DFT results

Calculations on hexagonal La2Pd2GaAs in P-6m2, #187 with LAK yield a calculated band gap of 0.0 eV.
With GW (G0W0@r2SCAN), we obtain for LaScCu2O4 in P-3m1 a calculated band gap of 3.5 eV.
With r2SCAN+SOC, we obtain for orthorhombic HfSeH2 in Pmn21, #31 (+1% [100] uniaxial strain) a calculated band gap of 0.3 eV.
With DFT-HSE06, we obtain for wurtzite CdS in P63mc (+0.5% uniaxial strain along [1-100]) a calculated band gap of 2.0 eV. Measurements on unstrained CdS (hexagonal, P63mc) find a band gap of 2.42 eV.
Calculations on monoclinic InGaBAlAs4 in Pm, #6 (same cell size and shape as InGaBAlP4) with DFT-PBEsol (remark: doubtful: the gap is so narrow that the bands may be crossed or inverted) yield a calculated band gap of 0.1 eV.
Calculations on Ca4La2AlInO2 in I4/mmm with DFT-r2SCAN yield a calculated band gap of 0.0 eV.
With DFT-HSE06, we obtain for monoclinic Ag2Pd2Ni in P2/m, #10 a calculated band gap of 0.0 eV.
With TASK, we obtain for orthorhombic SrHfO3 in Cmcm, #63 ((001) in-plane biaxial strain of +2%) a calculated band gap of 5.4 eV. In the lab, unstrained SrHfO3 (cubic perovskite, Pm-3m) shows a band gap of 6.1 eV.
Calculations on rhombohedral CdB2GeO6 in R-3, #148 (same cell size and shape as MgB2GeO6) with r2SCAN+rVV10 yield a calculated band gap of 5.2 eV.
Calculations on orthorhombic Pb2AlTaO6 in Pmm2, #25 with DFT-PBEsol yield a calculated band gap of 1.4 eV.
With DD-r2SCANH, we obtain for rhombohedral Cs3PS3 in R3m, #160 a calculated band gap of 4.2 eV.
Calculations on ZnGa4P4S in R3m with PBEsol+U yield a calculated band gap of 1.5 eV.
With DD-PBE0, we obtain for wurtzite MgSe (uniaxial [11-20] strain of +1.5%, laterally clamped) a calculated band gap of 4.0 eV. Measurements on unstrained MgSe (zinc blende, F-43m) find a band gap of 4.05 eV (300 K).
Calculations on rhombohedral ordered Mg0.25Cd0.5Zn0.25S in R3m, #160 with GAM yield a calculated band gap of 1.8 eV.
With optB88-vdW, we obtain for In3GaTe2SeS in Cm (+2.25% shear strain between [001] and [010]) a calculated band gap of 0.4 eV.
With DFT-HSE06, we obtain for L12 VPd3 a calculated band gap of 0.0 eV.